Compound & Space group & Case & Theory & Rigidity modulus [GPa] & E-modulus [GPa] & experimental value \\
\hline
Hg2AlBr5 & P21 & - & r2SCAN+rVV10 & 5 & 13 & - \\
BaMg3Al2Si2O10F2 & P-1 & - & DFT (r2SCAN) & 49 & 125 & - \\
rhombohedral Pb3MgSe4 & R-3m & - & r2SCAN+rVV10 & 29 & 75 & - \\
orthorhombic NaSrAg & Cmcm & - & DFT (r2SCAN) & 9 & 23 & - \\
Ca2Bi2O7 & Pnma & - & DFT (r2SCAN) & 69 & 173 & - \\
trigonal K2BeSiH6 & P3m1 & - & DFT (r2SCAN) & 7 & 17 & - \\
triclinic MgIn14TcO24 & P1 & - & DFT (r2SCAN) & 66 & 175 & - \\
B4AsP3 & P63mc & - & r2SCAN+rVV10 & 165 & 371 & - \\
rhombohedral YAl3C3 & R3m & - & DFT (r2SCAN) & 127 & 302 & - \\
cubic MoTc2Be & Fm-3m & - & DFT (r2SCAN) & 81 & 221 & - \\
tetragonal K2MgSiS4 & I-42m & - & r2SCAN+rVV10 & 19 & 48 & - \\
Pd4InAl & Pmc21 & - & r2SCAN+rVV10 & 49 & 135 & - \\
rhombohedral HgCd6Te7 & R3 & - & r2SCAN+rVV10 & 14 & 37 & - \\
cubic HfFe & Fd-3m & - & DFT (r2SCAN) & 68 & 175 & - \\
tetragonal V2FePd3 & P4/mmm & no spin & DFT (r2SCAN) & 72.6 & 196 & - \\
orthorhombic Cu2NiSn & Pmmn & - & DFT (r2SCAN) & 49 & 133 & - \\
monoclinic Bi2HgO4 & C2/m & - & r2SCAN+rVV10 & 20 & 54 & - \\
BiScO4 & P-1 & - & r2SCAN+rVV10 & 75 & 195 & - \\
YBiO & P4/nmm & - & DFT (r2SCAN) & 28 & 75 & - \\
cubic ordered Hg0.75Zn0.25S & P-43m & - & r2SCAN+rVV10 & 17 & 46 & - \\
Ag4ScSn3Te8 & R-3m & - & DFT (r2SCAN) & 23 & 61 & - \\
monoclinic Nb20Co3Pt6Al & Pm & - & DFT (r2SCAN) & 96 & 250 & - \\
monoclinic FeO & C2/c & - & r2SCAN+U & 62 & 165 & FeO (wüstite, Fm-3m): shear modulus = 47 GPa (298 K, polycrystalline average) \\
orthorhombic TiFeOs2Al2 & Cmmm & - & DFT (r2SCAN) & 106 & 271 & - \\